| compound | system | theory | remark | uncorrected oxygen removal energy at the stoichiometric interface with respect to O$_{2}$ at 0 K [eV per O removed] |
|---|---|---|---|---|
| polar Pca2_1 Hf$_{0.5}$Zr$_{0.5}$O$_{2}$(001) slab between the Ta faces of two TaN(111) electrodes shorted together | 8 cation planes thick, ordered alloy, rock-salt TaN strained to fit the film, abrupt single-domain model, polarization counted from cubic fluorite, with 1 O removed for each outermost cation at its top interface, polarized toward the top interface | spin-polarized r2SCAN+rVV10 on geometries relaxed without spin | not checked against measurements; an electrode reconstructed; an electrode reconstructed in the reference capacitor; includes any change in the interface's reconstruction | 5.24 |
| a shorted capacitor of polar (Pca21) HfO2 (001) between Mo(110) electrodes | 8 cation planes thick, bcc Mo strained to fit the film, abrupt single-domain model, polarization counted from cubic fluorite, with 1/2 O removed for each outermost cation at its top interface, polarized toward the top interface | r2SCAN+rVV10 | not checked against measurements; includes any change in the interface's reconstruction | 5.02 |